Computed values

- β-phase Si3N4 (0001) surface with areal densities of 6.0 NH2/nm² and 6.0 NH/nm², band of the symmetric N-H stretch of weakly hydrogen-bonded NH2 bonded to Si (2 modes per cell) at the reacting site before the step N-H* + SiMe2(NMe2)2 → N-SiMe2(NMe2)* + HNMe2, 1.5 nm² cell: r2SCAN+rVV10 (remark: such values missed their lab check in r2SCAN+rVV10) harmonic freq. (intensity-weighted avg.) 3498 cm⁻¹, vibrational wavenumber in the harmonic approximation with hydrogen exchanged for deuterium 2529 cm⁻¹
- zinc-blende SiGe in F-43m, interstitial O, an ordered alloy, charge 0, Cs symmetry, local vibrational mode: the highest of 2, mainly a stretch of Si-O: RPBE at r2SCAN's lattice harmonic vibrational frequency (64-site supercell, single k-point) 967 cm⁻¹
- clean 2×1-reconstructed Si(001) surface, band of the wag of PH2 bonded to Si (one mode per cell) at the reacting site after the step PH3(g) → PH2* + H* (at the two atoms of one dimer (bare Si and bare Si)), 2.4 nm² cell: r2SCAN+rVV10 (remark: the product may have lower forms) harmonic vibrational frequency 643 cm⁻¹
- clean alpha-Al2O3 (0001), gain peak (mostly the rock of CH3 bonded to N; the higher in wavenumber of 2 such) in the infrared difference spectrum (after less before, reacting groups only, field normal to the surface, 20 cm-1 line width) of the step SiMe3(NMe2) → SiMe3* + NMe2*, 1.4 nm² cell: r2SCAN+rVV10 (remark: such values missed their lab check in r2SCAN+rVV10; the product may have lower forms) harmonic vibrational frequency 1274 cm⁻¹